DFT results

Task: estimate the ωB97M-V/C-PCM//B3LYP-D4 result for the aqueous cleavage of the Ge-O bond of Ge(OH)3-OGe(OH)3 (a cluster model of GeO2) by two HF (3 further explicit waters, etchant at 1 mol/L, its parts already together, associative path) (remark: this method missed its lab check).
Answer: ΔG‡(25 °C, largest rise from reactants or any earlier minimum) 49.8 kJ mol⁻¹ and base-10 logarithm of the per-bond Eyring rate in s⁻¹ at 25 °C and a pre-associated etchant concentration of 1 mol L⁻¹ 4.1

Q: What does ωB97M-V/SMD//B3LYP-D4 give for the aqueous cleavage of the Zr-O bond of Zr(OH)3-OZr(OH)3 (a cluster model of ZrO2) by HO2⁻ (keeping its O-O bond) (3 further explicit waters, etchant at 1 mol/L, an alternative to the lowest path found, a path on which the metal first binds the new group) (remark: this method missed its lab check; the metal has fewer neighbors than in many solids, so may react far more easily than its film; the metal may hold too few waters; ωB97M-V's barriers on metals are below measured ones; forms with a further bridge, which can be much lower, were left out)?
A: The ΔG‡(25 °C, largest rise from reactants or any earlier minimum) is 51.6 kJ mol⁻¹.

Task: estimate the DLPNO-CCSD(T)/CBS//B3LYP-D4 plus ωB97M-V/SMD solvation result for the aqueous cleavage of the Si-O bond of Si(OH)3-OCH3 (a cluster model of deposited SiO2) by water (3 additional explicit water molecules, pure water, associative mechanism) (remark: this method missed its lab check).
Answer: ΔG‡(25 °C, largest rise from reactants or any earlier minimum) 96.4 kJ mol⁻¹ and base-10 logarithm of the per-bond Eyring rate (s⁻¹) in neat water at 25 °C -4.1

Task: estimate the ωB97M-V/SMD//B3LYP-D4 result for the breaking of the silicon-silicon bond in Si(SiH3)F2-SiH3 (a molecular model of silicon) by the H2F3⁻ ion in water (explicit solvation by 3 further H2O, 1 mol dm⁻³ etchant, associative mechanism as an alternative to the lowest route found) (remark: this method missed its lab check; rough, as a constrained structure stands in for a saddle).
Answer: ΔG‡(25 °C, largest rise from reactants or any earlier minimum) 69.4 kJ mol⁻¹

Q: What does ωB97M-V/SMD//B3LYP-D4 give for ethylenediamine-mediated aqueous Si–N bond hydrolysis in the Si(OH)3-NHSiH3 cluster model of SiN_x (3 additional explicit water molecules, 1 M etchant, associative mechanism) (remark: this method missed its lab check; ωB97M-V's Si-N barriers are far below those from measured etch rates)?
A: The ΔG‡(25 °C, largest rise from reactants or any earlier minimum) is 68.1 kJ mol⁻¹, the log10 of the pseudo-first-order Eyring rate constant per bond in s⁻¹ at 25 °C and 1 mol/L etchant is 0.9 and the log k2 (Eyring, per bond, k2 in M⁻¹ s⁻¹, 25 °C, infinite dilution) is 0.9.

Task: estimate the r2SCAN-D4/SMD//B3LYP-D4 result for the aqueous cleavage of the Si-O bond of SiF2-O in the ring SiF2O(SiH2O)3 (a cluster model of SiO2) by acid hydrolysis with H3O⁺ (3 additional explicit water molecules, 1 M etchant, associative mechanism) (remark: this method missed its lab check; probably too high, as the hydronium must stay beside the bond).
Answer: ΔG‡(25 °C, largest rise from reactants or any earlier minimum) 76.1 kJ mol⁻¹ and log10 of the pseudo-first-order Eyring rate constant per bond in s⁻¹ at 25 °C and 1 mol/L etchant -0.5

Task: estimate the r2SCAN-D4/SMD//B3LYP-D4 result for the aqueous cleavage of the Si-Cl bond of Si(OSiH3)3-Cl (a cluster model of SiO2 with leftover Cl) by water (3 additional explicit water molecules, pure water, direct pathway without an adduct) (remark: this method missed its lab check).
Answer: ΔG‡(25 °C, largest rise from reactants or any earlier minimum) 48.0 kJ mol⁻¹ and base-10 logarithm of the per-bond Eyring rate (s⁻¹) in neat water at 25 °C 4.4

Q: What does ωB97M-V/SMD//B3LYP-D4 give for H3O⁺-assisted cleavage of the Si–O bond by H3PO4 in water for the SiF3-OSi(OH)3 cluster model of SiO2 (3 further explicit waters, etchant at 1 mol/L, its parts already together, a second alternative to the lowest path found, associative path) (remark: this method missed its lab check)?
A: The ΔG‡(25 °C, largest rise from reactants or any earlier minimum) is 57.4 kJ mol⁻¹.

Q: What does r2SCAN-D4/SMD//B3LYP-D4 give for the aqueous cleavage of the Si-N bond of SiH-NH at a corner of the cage Si4(NH)6, whose other corners bear H (a cluster model of silicon nitride) by water (alt. to lowest path found, direct mechanism with no adduct intermediate, pure H₂O, 3 additional explicit H₂O) (remark: this method missed its lab check; ωB97M-V's Si-N barriers are far below those from measured etch rates)?
A: The ΔG‡(25 °C, largest rise from reactants or any earlier minimum) is 68.7 kJ mol⁻¹.

Task: estimate the ωB97M-V/SMD//B3LYP-D4 result for aqueous acid attack by H3O⁺ on cluster-modeled MoO3 (MoO2(OH)-OMoO2OH) with hydrolytic Mo-O bond rupture (reactants plus 3 explicit H2O, etchant conc. 1 M, hydrolysis route) (remark: this method missed its lab check; rough, as its top isn't a saddle; probably too high, as the hydronium must stay beside the bond; the metal has fewer neighbors than in many solids, so may react far more easily than its film; the metal may hold too few waters; ωB97M-V's barriers on metals are below measured ones; forms with a further bridge, which can be much lower, were left out).
Answer: ΔG‡(25 °C, largest rise from reactants or any earlier minimum) 59.8 kJ mol⁻¹ and log10 of the pseudo-first-order Eyring rate constant per bond in s⁻¹ at 25 °C and 1 mol/L etchant 2.3

Task: estimate the r2SCAN-D4/SMD//B3LYP-D4 result for the aqueous cleavage of the Ti-N bond of Ti(OOH)(OH)2-NHTi(OH)3 (a cluster model of titanium nitride in peroxide) by HCl (pathway with the new ligand coordinating to the metal first, 3 additional explicit waters, preformed etchant complex at 1 mol/L) (remark: this method missed its lab check; the metal has fewer neighbors than in many solids, so may react far more easily than its film; the metal may hold too few waters; ωB97M-V's barriers on metals are below measured ones; forms with a further bridge, which can be much lower, were left out).
Answer: ΔG‡(25 °C, largest rise from reactants or any earlier minimum) 37.1 kJ mol⁻¹ and base-10 logarithm of the per-bond Eyring rate in s⁻¹ at 25 °C and a pre-associated etchant concentration of 1 mol L⁻¹ 6.3

Q: What does LC-ωPBE-D3(BJ)/SMD//B3LYP-D4 give for Si-O bond breaking by HF2⁻(aq) in a cluster model of hydrogen silsesquioxane (SiH2(OH)-OSiH3) (3 additional explicit water molecules, 1 M etchant, associative mechanism) (remark: this method missed its lab check)?
A: The ΔG‡(25 °C, largest rise from reactants or any earlier minimum) is 47.0 kJ mol⁻¹ and the log10 of the pseudo-first-order Eyring rate constant per bond in s⁻¹ at 25 °C and 1 mol/L etchant is 4.6.